Calculated properties

DFT (r2SCAN) predicts that FeCrZr (C2/m) has a resistivity times mean free path along worst axis of 17.2 ×10⁻¹⁶ Ω m² and a spin polarisation of current of 28 %.
DFT (r2SCAN) predicts that ZrMg6Ca (P-6m2) has a resistivity times mean free path along worst axis of 21.9 ×10⁻¹⁶ Ω m².
DFT (r2SCAN) predicts that ZnAu3Sc2 (P-3m1) has a resistivity times mean free path along worst axis of 18.2 ×10⁻¹⁶ Ω m².
DFT (r2SCAN) gives Ni2MnY (R-3m) a resistivity times mean free path along worst axis of 32.4 ×10⁻¹⁶ Ω m².
DFT (r2SCAN) predicts that Al2AgTi (P4/mmm) has a resistivity times mean free path along worst axis of 16.6 ×10⁻¹⁶ Ω m².
DFT (r2SCAN) predicts that Au4Ag4Mg (I4/mmm) has a resistivity times mean free path along worst axis of 12.1 ×10⁻¹⁶ Ω m².
DFT (r2SCAN) gives AgY3C (Pnma) a resistivity times mean free path along worst axis of 46.8 ×10⁻¹⁶ Ω m² and a spin polarisation of current of 1 %.
DFT (r2SCAN) gives LaGdO2 (R-3m) a resistivity times mean free path along worst axis of 44.7 ×10⁻¹⁶ Ω m².
DFT (r2SCAN) gives Cu4Zr3Si4 (Immm) a resistivity times mean free path along worst axis of 23.2 ×10⁻¹⁶ Ω m².
DFT (r2SCAN) predicts that LaCo6Ge4 (P-6m2) has a resistivity times mean free path along worst axis of 48.6 ×10⁻¹⁶ Ω m².
DFT (r2SCAN) gives Cu6Ni5 (C2/m) a resistivity times mean free path along worst axis of 11.6 ×10⁻¹⁶ Ω m² and a spin polarisation of current of 74 %.
DFT (r2SCAN) gives Ni4La2Sb3As (P-4m2) a resistivity times mean free path along worst axis of 43.7 ×10⁻¹⁶ Ω m².
r2SCAN+rVV10 gives Bi2Sc2Ba (I4/mmm) a resistivity times mean free path along worst axis of 35.8 ×10⁻¹⁶ Ω m² and a spin polarisation of current of 83 %.
DFT (r2SCAN) predicts that ordered Ba0.5Ca0.5Ge (Pnma) has a resistivity times mean free path along worst axis of 153 ×10⁻¹⁶ Ω m².
DFT (r2SCAN) gives CoMgSc (I4mm) a resistivity times mean free path along worst axis of 26.3 ×10⁻¹⁶ Ω m² and a spin polarisation of current of 75 %.
DFT (r2SCAN) predicts that Pd6AuAl2 (C2/m) has a resistivity times mean free path along worst axis of 17.6 ×10⁻¹⁶ Ω m².